Simulation summary

crystal, symmetry, case, method, remark, calculated band gap [eV]
SiSn, Cm, -, SCAN, -, 0.0
C2Cl4N3Sb, Cmcm, -, TPSSh, -, 2.2
Ge₂Sn₃ZnO₆, P4mm, at a pressure of 2 GPa, evGW@r²SCAN, -, 1.0
AlCdCl₅, Immm, -, HSE12, -, 3.4
H₈Zn₃P₂O₁₂, P2₁/c, -, TPSSh, -, 5.3
Ti₃Y₅N₈, R3̄m, -0.8% axial strain in the [11̄00] direction, LDA, -, 0.0
ordered BaSe₀.₈Te₀.₂, I4/m, constrained to the Sr₅Se₄Te lattice, revPBE0, -, 3.0
YInRu2O7, Imma, -, HSE06, not the ground state; doubtful, 0.9